Calculated properties

crystal	symmetry	case	method	remark	density of states within about 0.4 eV of the Fermi level [states/eV per atom]
Li₂NbOsO₆	R3	platinum on the lithium site (site 1 of 2), 1/8 substitution	DFT-LDA	doubtful	0.516